* one Mo adatom on 0.25 ML S/Co(0001): RPBE (remark: the added element's arrangement is assumed) shortest distance to an Co atom at the most stable adsorption site 2.29 Å, had at the global-minimum site (zero at the clean surface's outermost atom) 0.20 Å, Bader charge in the most favourable adsorption site 1.00 e, abs(μ_spin) on the adatom (Hirshfeld, lowest site) 0.25 Bohr magnetons